## bare a-InGaZnO₄ surface, surface Zn atom (bonded to 3 O, and to N of the adsorbate; 1.6 Å below the adsorbate-free surface's top heavy atom) beside reacted SiH3(NMe2) (split into C2H8NSi (on O and Zn) and H (on Ga)), θ = 0.86 nm⁻²
r2SCAN ΔSCF on r2SCAN+rVV10 geometries results
remark: its lab check passed, but had no case like this; one small patch, and a learned potential made the glass; its calibration, in a metal, may not carry over; other products may be lower
core-level Zn 2p3/2 binding energy (from the vacuum level of the adsorbate-free surface, calibrated to one measured line): 1027.28 eV